Relaxed structures from a DFT study of the aqueous equilibrium [Cd(HSO4)(H2O)5]⁺ ⇌ [Cd(SO4)(H2O)5] + H⁺; ligand, in any protonation state: sulfate

They can include metastable forms and fragments. Learned potentials proposed many of the starting structures.

A dissolved species (1 Cd, 11 H, 9 O and 1 S atoms, charge +1, singlet), relaxed in B3LYP-D4 in a continuum of water:
22
pbc="F F F"
Cd 0.473 0.375 -0.388
O -0.815 -1.507 -0.926
S -1.442 -2.422 0.052
O -0.488 -2.828 1.083
O -2.571 -1.561 0.781
O -2.167 -3.507 -0.564
O -1.203 0.711 1.317
O 1.577 -1.017 1.103
O 1.976 -0.108 -2.083
O 1.555 2.315 0.271
O -0.876 1.535 -1.871
H -2.181 -0.697 1.093
H -0.829 0.768 2.213
H -1.715 1.528 1.193
H 0.947 -1.758 1.266
H 1.72 -0.595 1.965
H 2.111 0.634 -2.695
H 2.861 -0.328 -1.749
H 2.521 2.216 0.298
H 1.302 2.591 1.168
H -1.781 1.18 -1.887
H -0.974 2.474 -1.642

A dissolved species (1 Cd, 13 H, 10 O and 1 S atoms, charge +1, singlet), relaxed in B3LYP-D4 in a continuum of water:
25
pbc="F F F"
Cd -0.579 0.203 -0.265
O 1.691 1.021 -0.565
S 2.825 0.906 0.368
O 2.458 1.373 1.707
O 3.126 -0.656 0.498
O 4.057 1.46 -0.145
O -0.279 1.304 1.775
O -2.188 -1.527 -0.246
O -2.674 1.375 0.095
O 0.225 -1.201 -2.014
O -0.747 1.741 -2.046
O 0.669 -1.539 1.043
H -1.814 -2.381 0.027
H 0.693 1.371 1.931
H -2.981 1.269 1.01
H 0.44 -1.541 1.988
H -0.198 1.476 -2.801
H -0.091 -2.115 -1.933
H -0.631 0.792 2.52
H -3.397 1.028 -0.451
H 1.193 -1.263 -1.96
H -2.9 -1.348 0.39
H 0.473 -2.437 0.726
H -1.648 1.814 -2.401
H 2.276 -1.124 0.748

A dissolved species (1 Cd, 11 H, 9 O and 1 S atoms, charge +1, singlet), relaxed in B3LYP-D4 in a continuum of water:
22
pbc="F F F"
Cd -0.477 -0.006 0.495
O 1.269 1.474 0.011
S 1.871 1.67 -1.326
O 2.611 0.297 -1.668
O 0.84 1.861 -2.346
O 2.928 2.652 -1.339
O 0.685 -1.485 -1.009
O 0.815 -0.78 2.257
O -2.131 -1.599 0.813
O -1.538 0.88 -1.367
O -1.485 1.554 1.882
H 1.983 -0.465 -1.52
H -0.812 1.276 -1.903
H 1.012 -2.291 -0.574
H 0.133 -1.79 -1.749
H 1.762 -0.62 2.109
H 0.737 -1.739 2.389
H -2.489 -1.605 1.717
H -1.817 -2.506 0.658
H -1.936 0.194 -1.927
H -2.387 1.776 1.596
H -1.576 1.25 2.8

A dissolved species with 12 outer waters (1 Cd, 35 H, 21 O and 1 S atoms, charge +1, singlet), relaxed in B3LYP-D4 in a continuum of water:
58
pbc="F F F"
Cd -0.278 0.171 -0.349
O -1.197 -1.985 -0.646
S -1.336 -3.014 0.398
O -0.04 -3.398 0.958
O -2.171 -2.352 1.566
O -2.143 -4.142 -0.039
O -1.825 0.195 1.456
O 1.159 -0.848 1.158
O 1.264 0.146 -2.055
O 0.406 2.293 0.382
O -1.763 0.789 -1.989
H -2.017 -1.342 1.623
H -1.412 0.764 2.152
H -2.71 0.6 1.217
H 0.888 -1.747 1.416
H 1.412 -0.349 1.972
H 1.256 1.004 -2.56
H 2.174 0.013 -1.69
H 1.393 2.224 0.441
H 0.089 2.358 1.313
H -2.679 0.441 -1.859
H -1.797 1.769 -1.986
O 0.938 -2.351 -3.186
H 1.003 -1.402 -2.927
H 1.453 -2.425 -4.003
O -4.213 1.089 0.738
H -4.228 2.027 0.494
H -4.307 0.598 -0.116
O -0.399 1.903 2.989
H 0.493 1.544 3.226
H -0.671 2.494 3.707
O 3.713 -0.061 5.089
H 4.242 -0.83 4.82
H 4.368 0.591 5.385
O -4.401 -3.053 -1.403
H -4.448 -3.452 -2.285
H -3.644 -3.497 -0.967
O 3.069 1.74 0.668
H 3.782 2.369 0.483
H 3.293 0.921 0.168
O 1.024 2.458 -3.406
H 0.335 2.925 -2.875
H 1.801 3.037 -3.38
O -0.944 3.414 -1.732
H -0.48 3.221 -0.884
H -1.278 4.321 -1.665
O -4.228 -0.328 -1.603
H -4.911 -0.093 -2.249
H -4.259 -1.317 -1.528
O 2.325 -3.079 -0.881
H 1.843 -2.92 -1.727
H 1.616 -3.224 -0.228
O 3.563 -0.602 -0.805
H 4.374 -0.698 -1.327
H 3.181 -1.514 -0.726
O 2.055 0.827 3.089
H 2.682 0.528 3.79
H 2.587 1.25 2.38

A dissolved species with 12 outer waters (1 Cd, 37 H, 22 O and 1 S atoms, charge +1, singlet), relaxed in B3LYP-D4 in a continuum of water:
61
pbc="F F F"
Cd -0.714 0.259 -0.021
O 1.767 1.138 0.004
S 2.585 1.34 1.208
O 1.972 2.341 2.091
O 2.587 -0.032 1.989
O 3.986 1.6 0.93
O -0.707 2.036 1.597
O -2.284 -1.573 0.136
O -2.978 1.28 -0.093
O 0.455 -1.556 -1.056
O -0.67 1.319 -2.054
O 0.127 -0.809 1.993
H -1.783 -2.346 0.473
H 0.214 2.26 1.858
H -2.88 2.254 0.034
H -0.496 -0.52 2.706
H -0.078 0.887 -2.726
H -0.003 -1.841 -1.884
H -1.113 1.622 2.395
H -3.283 1.165 -1.023
H 1.353 -1.274 -1.362
H -2.933 -1.328 0.836
H 0.015 -1.781 1.858
H -1.574 1.252 -2.436
H 1.633 -0.384 2.078
O -1.76 0.38 3.514
H -2.629 0.137 3.109
H -1.906 0.479 4.466
O -3.24 -1.839 -2.396
H -3.978 -2.461 -2.482
H -2.99 -1.827 -1.437
O 0.831 0.049 -3.934
H 1.622 -0.168 -3.394
H 0.291 -0.769 -3.911
O 5.206 -1.618 -1.576
H 5.507 -1.232 -0.716
H 5.125 -2.57 -1.411
O 5.961 -0.374 0.746
H 5.891 -0.937 1.532
H 5.266 0.309 0.862
O -2.309 3.895 0.422
H -2.858 4.38 1.057
H -1.65 3.404 0.968
O -0.23 -3.258 0.923
H 0.22 -2.875 0.133
H 0.094 -4.164 1.035
O -3.307 0.843 -2.768
H -3.945 1.208 -3.399
H -3.412 -0.14 -2.783
O -3.87 -0.242 1.927
H -3.749 0.436 1.214
H -4.821 -0.301 2.103
O 2.767 -0.485 -2.029
H 2.651 0.217 -1.358
H 3.654 -0.896 -1.868
O 3.518 3.681 4.039
H 2.977 3.709 4.842
H 2.962 3.211 3.384
O -0.758 -2.215 -3.424
H -0.614 -3.113 -3.758
H -1.713 -2.165 -3.168
